Computed values

Q: What does DFT-HSE06 give for the F_O defect in a-In-Ga-Zn-O with a cation ratio of In:Ga:Zn = 2:1:2 (in place of an O atom that was bonded to Zn at 2.00 and 2.10 Å and In at 2.15 and 2.18 Å, Fermi level at the bottom of the conduction band, with 1/2 F2 and 1/2 O2 as references) (remark: a learned potential made the glass; not checked against measurements; one site in one model; includes a lasting rearrangement of the glass)?
A: The charged-state formation energy (q = -1) is 1.75 eV.

Task: estimate the RPBE//r2SCAN+rVV10 result for the etch step (*N)2(*NH)Si(CH3) + HCl(g) → (*N)2(*NH)SiCl + CH4(g) (HCl replacing CH3) on β-Si3N4(0001) surface with 6.0 NH2 groups and 6.0 NH groups per nm² (periodic slab with a lateral area of 1.50 nm²) (remark: not checked against measurements).
Answer: E_rxn (non-interacting products minus non-interacting reactants) -1.26 eV, reaction energy before product desorption (relative to isolated reactants) -1.18 eV and desorption energy of the gas-phase product -0.08 eV

Q: What does HISS give for an O vacancy near the interface of SiO2 on a Si0.5Ge0.5(001) layer strained to the Si lattice (0.9 Å into the Si0.5Ge0.5 from interface 1, total charge 0, reaction: Si-Si + HF → Si-F + H-Si) (remark: one path at one site in one model; not checked against measurements)?
A: The apparent activation energy relative to the separated neutral site and gas-phase HF is 0.97 eV and the final-state energy, EFS, with the bare neutral site and HF in the gas phase as the energy zero is -1.71 eV.

Task: estimate the RPBE//rev-vdW-DF2 result for SiH3SiH2SiH2 adsorbed on Si-terminated CoSi2(111) precovered with 2.7 Me-amd per nm² (1.49 nm² cell, Me-amd: N,N'-dimethylacetamidinate) (remark: the same calculation in rev-vdW-DF2 missed its lab check on clean surfaces; the layer has a lower arrangement that the search missed).
Answer: formation energy relative to SiH4(g) and H2(g) 0.48 eV

Task: estimate the DFT-HSE06 result for yttrium incorporated on the lanthanum sublattice in A-lanthana (charge +1, spin 1/2, about C1 symmetry, nucleus: O with 5 La at 2.77 to 2.85 Å, 1 Y at 2.92 Å and 6 O at 2.96 to 3.14 Å, with the most spin).
Answer: local p-channel spin population (PAW-sphere projection) 0.669 electrons

Task: estimate the harmonic transition-state theory on RPBE//rev-vdW-DF2 result for HCl* dissociation to Cl* + H* on Cl-precovered (5.2 nm⁻²) Si-terminated NbSi2(10-12) (simulation cell of 1.53 nm² in the surface plane).
Answer: log10 of the forward rate coefficient in s⁻¹ at 200 °C 8.6, log10 of the forward rate coefficient in s⁻¹ at 300 °C 9.3, log10 of the forward rate coefficient in s⁻¹ at 400 °C 9.7 and log10 of the reverse rate coefficient in s⁻¹ per surface site at 300 °C, for unit coverages of the reacting species 1.1

Task: estimate the DD-PBE0 on HSE06 geometries result for vanadium (V, which isn't a vacancy) on Ti's site in anatase TiO2 (I41/amd) (charge 0, spin 1/2, about Cs symmetry, nucleus: Ti with 6 O at 1.90 to 1.99 Å, 3.01 Å from the atom with the most spin, mean of 2 alike).
Answer: local spin population from Voronoi analysis 0.005 electrons

Q: What does HSE06 on r2SCAN geometries give for an O atom (bonded to 2 In and 1 Ga; to 3 In and 1 Ga without the defect; 2.74 Å from the defect) at an O vacancy holding two H (charge +2; as one H on metal and a hydroxyl; the missing O was bonded to 1 In and 2 Ga; nearest metals Ga at 2.0 Å, Ga at 2.1 Å, In at 2.4 Å, In at 3.0 Å and Ga at 3.7 Å) in amorphous In-Ga mixed oxide with a molar In-to-Ga ratio of 2:1 (remark: such values missed their lab check; a learned potential made the glass)?
A: The ¹⁷O NMR quadrupolar coupling parameter C_Q is 5.44 MHz.

Q: What does r2SCAN+rVV10//rev-vdW-DF2 give for AlH(CH3) adsorbed on Al-terminated RuAl(100) precovered with 2.5 ethylcyclopentadienyl (EtCp) per nm² (simulation cell of 1.61 nm² in the surface plane) (remark: the same calculation in rev-vdW-DF2 missed its lab check on clean surfaces; the layer rearranges into a higher form than its reference, and a lower one may exist; the search may have missed a lower arrangement of the layer; the clean surface's cell may differ in width)?
A: The E_ads − E_ads(clean surface), positive if weaker is 0.15 eV.

Task: estimate the optB86b-vdW on r2SCAN geometries result for yttrium incorporated on the molybdenum sublattice in molybdenum phosphide (No. 187) (chemical potentials bounded by the elemental phases or spontaneous vacancy formation, competing compounds not considered) (remark: not checked against measurements).
Answer: solution energy of Y under Mo-rich conditions, relative to bulk Y 0.35 eV and solution energy of Y under P-rich conditions, relative to bulk Y -1.02 eV

Task: estimate the r2SCAN ΔSCF on r2SCAN+rVV10 geometries result for a C atom (bonded to H, 2 C and Co; one of 5 alike) of intact adsorbed CoCp(CO)2 on pristine AlN(10-10) (θ = 1.08 nm⁻²) (remark: not checked against measurements).
Answer: core-level C 1s binding-energy shift (relative to C bonded to H, 2 C and Co in gaseous CoCp(CO)2) -0.78 eV, initial-state part of the C 1s shift (relative to C bonded to H, 2 C and Co in gaseous CoCp(CO)2) 0.45 eV and final-state (screening) part of the C 1s shift (relative to C bonded to H, 2 C and Co in gaseous CoCp(CO)2) -1.23 eV

Q: What does HSE06 (relaxed in HSE06) give for interstitial H in amorphous In-Ga-Zn oxide (In:Ga:Zn = 4:1:1) (174-atom sample no. 6, Fermi level at the conduction band minimum, against ½H2) (remark: a learned potential made the glass; the activation energy is too high, to judge by measurements)?
A: The formation plus migration energy for long-range diffusion, from the lowest-energy site, charge state +1 is -0.08 eV.